Calculated properties

rVV10+SOC predicts that rhombohedral Ba-Pd-Li compound Ba2PdLi (R3m) has an average DOS within approximately ±0.2 eV of the Fermi level of 0.988 states/eV per atom.